With HSE06, we obtain for Sc2TiIn in No. 123 a calculated band gap Eg of 0.00 eV.

With RS-DDH, we obtain for C13H10N4Te5 in No. 5 (under biaxial strain of -0.75% in the (010) plane) a calculated band gap Eg of 2.48 eV.